DFT results

crystal	space group	case	theory	result
Zr3SeS2H3Cl3	Cm, #8	-	r²SCAN+D3(BJ)	maximum zone-centre vibrational frequency of the computational cell 1366 cm⁻¹; ΔE_mix vs. R3m ZrSHCl and R3m ZrSeHCl 0.356 meV atom⁻¹
ordered Mg0.25Hg0.25Zn0.25Cd0.25Te	Cm, #8	biaxial ε_∥ = -1%, (010) plane	HSE06	lowest Γ-point phonon frequency excluding acoustic modes (imaginary reported as negative) 27.06 cm⁻¹
ScPt2Pd intermetallic	P4/mmm, #123	-	HSE06	cell volume per atom 16 Å^3/atom
FePdPt2 intermetallic	P4/mmm, #123	under uniaxial strain of +1.5% in the [110] direction	PBEsol	lowest Γ-point phonon frequency excluding acoustic modes (imaginary reported as negative) 107.2 cm⁻¹